Simulation summary

Task: estimate the r2SCAN+rVV10 with HSE06 band edges result for F on Te's site in Cu2HgSiTe3S (Cm) (site 2a at 0.64 0 0.19) (remark: further charges may be stable).
Answer: transition level above valence band (+1/-1) 0.47 eV and transition level below conduction band (+1/-1) 0.32 eV

Task: estimate the r2SCAN with HSE06 band edges result for the point defect Li_Cd in ZnCd₂S₃ (Imm2).
Answer: zero phonon line (electron capture at charge 0) 2.10 eV, relaxation energy (electron capture at charge 0) 0.53 eV, mean phonon energy (electron capture at charge 0) 25 meV, lower bound on the Huang Rhys factor (electron capture at charge 0) 21.5, classical barrier to nonradiative capture (electron capture at charge 0) 1.17 eV and emission peak if radiative (electron capture at charge 0) 1.57 eV